Simulation summary

Formula & System & Method & Result \\
\hline
[Co(C6H18N4)(H2O)2]²⁺ complex in water & octahedral, quartet, ligand bound by 4 amine N; ligand, in any protonation state: triethylenetetramine & B3LYP-D4/C-PCM with no outer waters & O–H bond length of the H with the most positive partial charge 0.970 Å; zero-point energy 828.9 kJ/mol; cobalt coordination number (CN) 6 \\
[In(C3H7NO2)(OH)(H2O)4]²⁺ complex in water & octahedral, singlet, ligand bound by 1 carboxyl O, protonated at amine N; ligand, in any protonation state: L-alaninate & B3LYP-D4/C-PCM with no outer waters & O–H bond length of the H with the most positive partial charge 0.973 Å; zero-point energy 582.9 kJ/mol; indium coordination number (CN) 6 \\
neutral complex [Ca(H2SiO4)(H2O)6] in water & capped octahedral, singlet, ligand bound by 1 O, protonated at O ×2; ligand, in any protonation state: silicate & B3LYP-D4/C-PCM with no outer waters & O–H bond length of the H with the most positive partial charge 0.970 Å; zero-point energy 468.7 kJ/mol; calcium coordination number (CN) 7 \\
[Cu(C6H5O3)(H2O)4]+ in aqueous media & octahedral, doublet, ligand bound by 1 carbonyl O and 1 phenolic O; ligand, in any protonation state: maltolate & B3LYP-D4/C-PCM with no outer waters & O–H bond length of the H with the most positive partial charge 0.972 Å; zero-point energy 519.6 kJ/mol; copper coordination number (CN) 6 \\
neutral complex [Pd(CH2N5)(OH)(H2O)2] in water & square planar, singlet, ligand bound by 1 ring N; ligand, in any protonation state: 5-aminotetrazolate & B3LYP-D4/C-PCM with no outer waters & O–H bond length of the H with the most positive partial charge 0.974 Å; zero-point energy 308.3 kJ/mol; palladium coordination number (CN) 4 \\